transition-state theory on optB88-vdW//r2SCAN+rVV10 predicts that dicarbonyl(cyclopentadienyl)(ethyl)ruthenium adsorbed on disordered RuO₂ adlayer on Ru(0001) with surface OH coverage of 3.8 per nm² (model of native RuOx on Ru) (lateral cell area 1.57 nm², under 10 Pa of gas) (remark: not checked against measurements; its electronic state is in doubt; one patch of a glass that a learned potential made) has a log10(θ) at adsorption-desorption equilibrium for the intact molecule, 250 °C, reactions ignored of -4.5. transition-state theory on ωB97M-V//r2SCAN+rVV10 gives triisobutylaluminium adsorbed on a full inhibitor layer of (dimethylamino)trimethylsilane (bound by SiMe3(NMe2) + H* → SiC3H9* + C2H7N; 2.8 per nm²) on amorphous SiO₂ with 4.1 OH/nm² (lateral cell area 1.45 nm², under 10 Pa of gas) (remark: not checked against measurements; one patch of a glass that a learned potential made; the slab has a lower form; with estimated vibrations) a log10(θ) at adsorption-desorption equilibrium for the intact molecule, 250 °C, reactions ignored of -8.4. transition-state theory on rev-vdW-DF2//r2SCAN+rVV10 predicts that bis(ethylcyclopentadienyl)ruthenium adsorbed on a full inhibitor layer of aniline (bound by aniline + OH* → C6H6N* + H2O; 4.9 per nm²), less one molecule per cell, on hydroxylated wurtzite ZnO(0001), with 5.6 bridging OH per nm² (1.44 nm² cell, gas at 10 Pa) (remark: not checked against measurements; the polar slab has an unscreened field; with estimated vibrations) has a log10(θ) at adsorption-desorption equilibrium for the intact molecule, 250 °C, reactions ignored of -9.5. transition-state theory on rev-vdW-DF2//r2SCAN+rVV10 predicts that tris(cyclopentadienyl)lanthanum adsorbed on a full inhibitor layer of aniline (bound by aniline → C6H6N* + ½ H2; 2.7 per nm²), less one molecule per cell, on bare W(110) (1.48 nm² cell, gas at 10 Pa) (remark: not checked against measurements; with estimated vibrations) has a log10(θ) at adsorption-desorption equilibrium for the intact molecule, 250 °C, reactions ignored of 0.0. transition-state theory on optB88-vdW//r2SCAN+rVV10 predicts that H2 adsorbed on a-TiO₂ (4.1 OH/nm²) after the reaction O-H* + Mo(NMe2)4 → O-Mo(NMe2)3* + HNMe2 (lateral cell area 1.46 nm², under 10 Pa of gas) (remark: not checked against measurements; one patch of a glass that a learned potential made; the precursor's own reaction is doubtful) has a log10(θ) at adsorption-desorption equilibrium for the intact molecule, 250 °C, reactions ignored of -7.4. transition-state theory on rev-vdW-DF2//r2SCAN+rVV10 predicts that HfCl4 adsorbed on a full inhibitor layer of 1,2,4-triazole (bound by triazole + OH* → C2H2N3* + H2O; 4.2 per nm²), less one molecule per cell, on amorphous HfO₂ with 6.7 OH/nm² (lateral cell area 1.19 nm², under 10 Pa of gas) (remark: not checked against measurements; one patch of a glass that a learned potential made; the adsorbed precursor has a lower state, perhaps behind a barrier; with estimated vibrations) has a log10(θ) at adsorption-desorption equilibrium for the intact molecule, 250 °C, reactions ignored of -1.7. transition-state theory on optB88-vdW//r2SCAN+rVV10 predicts that bis(cyclopentadienyl)nickel adsorbed on a full inhibitor layer of aniline (bound by aniline → C6H6N* + ½ H2; 4.5 per nm²), less one molecule per cell, on clean TiN(100) surface (lateral cell area 1.78 nm², under 10 Pa of gas) (remark: not checked against measurements; with estimated vibrations) has a log10(θ) at adsorption-desorption equilibrium for the intact molecule, 250 °C, reactions ignored of -5.4. transition-state theory on rev-vdW-DF2//r2SCAN+rVV10 gives HfCl4 adsorbed on a full inhibitor layer of (3-aminopropyl)triethoxysilane (bound by APTES → SiC9H22NO3* + H*; 1.7 per nm²) on non-crystalline Si₃N₄ with 4.3 surface NH₂ and 4.3 surface NH per square nanometer (lateral cell area 1.16 nm², under 10 Pa of gas) (remark: not checked against measurements; one patch of a glass that a learned potential made; the reference layer relaxed to a lower form; the slab has a lower form; with estimated vibrations) a log10(θ) at adsorption-desorption equilibrium for the intact molecule, 250 °C, reactions ignored of 0.0. transition-state theory on rev-vdW-DF2//r2SCAN+rVV10 gives H2 adsorbed on a full inhibitor layer of trimethoxy(propyl)silane (bound by Si(nPr)(OMe)3 → SiC5H13O2* + CH3O*; 1.3 per nm²) on bare C54-TiSi2(001) (1.57 nm² cell, gas at 10 Pa) (remark: r2SCAN+rVV10 missed its lab check on layers' densities and losses; the slab has a lower form) a log10(θ) at adsorption-desorption equilibrium for the intact molecule, 250 °C, reactions ignored of -7.1. transition-state theory on optB88-vdW//r2SCAN+rVV10 predicts that H2 adsorbed on product state of O-H* + Ru(EtCp)(NC4H4) → O-Ru(EtCp)* + pyrrole on a-Ta₂O₅ at 4.7 OH nm⁻² (lateral cell area 1.27 nm², under 10 Pa of gas) (remark: not checked against measurements; one patch of a glass that a learned potential made; the slab has a lower form) has a log10(θ) at adsorption-desorption equilibrium for the intact molecule, 250 °C, reactions ignored of -8.3. transition-state theory on rev-vdW-DF2//r2SCAN+rVV10 predicts that bis(ethylcyclopentadienyl)ruthenium adsorbed on hydrogen-passivated Si₀.₅Ge₀.₅(100)-(2×1) surface with a single H on every dimer atom (lateral cell area 1.22 nm², under 10 Pa of gas) (remark: not checked against measurements; one random arrangement of the alloy) has a log10(θ) at adsorption-desorption equilibrium for the intact molecule, 250 °C, reactions ignored of -8.1. transition-state theory on r2SCAN+rVV10 gives tetrakis(dimethylamido)hafnium adsorbed on a full inhibitor layer of benzenethiol (bound by PhSH → C6H5S* + ½ H2; 1.9 per nm²), less one molecule per cell, on clean (0001) surface of ruthenium (lateral cell area 1.57 nm², under 10 Pa of gas) (remark: not checked against measurements; the inhibitors move aside, over an unknown barrier; with estimated vibrations) a log10(θ) at adsorption-desorption equilibrium for the intact molecule, 250 °C, reactions ignored of 0.0.